According to Tersoff (force field), a 2D form of BN (-1.2% uniaxial strain along a shortest lattice vector) (remark: without LO-TO splitting) has a highest Γ-point phonon frequency of 1706 cm-1. According to PBE0@PBE, LiHNb2O6 in R3 (at 6 GPa) has a calculated E_gap of 5.56 eV.